Calculated properties

- LuYCu2O4 (space group P-3m1): DFT (r2SCAN) bulk modulus 132 GPa
- NaBiSiS4 (space group P4/nnc): DFT (r2SCAN) bulk modulus 15 GPa
- Ti7Si4N13 (space group R-3m): DFT (r2SCAN) bulk modulus 122 GPa
- K2LiVO4 (space group P21): DFT (r2SCAN) bulk modulus 39 GPa
- Hf3ZrO (space group P3m1): DFT (PBEsol) bulk modulus 132 GPa
- Sc2TiB4O (space group R-3m): DFT (r2SCAN) bulk modulus 215 GPa
- mitrofanovite Pt3Te4: r2SCAN+D4 bulk modulus 63 GPa
- Ce2Dy6Lu4Pt3Al2Sn7O42 (space group P-3m1): DFT (r2SCAN) bulk modulus 198 GPa
- magnesium gallate (space group Imma): DFT (r2SCAN) bulk modulus 189 GPa [experiment: MgGa2O4 (spinel, Fd-3m): bulk modulus 192 GPa (single crystal, 298 K, calculated from measured stiffnesses)]
- ScZr4B4C3 (space group P-3m1): DFT (r2SCAN) bulk modulus 219 GPa
- Ca3YCu4O8 (space group I4/mmm): DFT (r2SCAN) bulk modulus 142 GPa
- NaInSn2Sb4 (space group I-4): DFT (r2SCAN) bulk modulus 35 GPa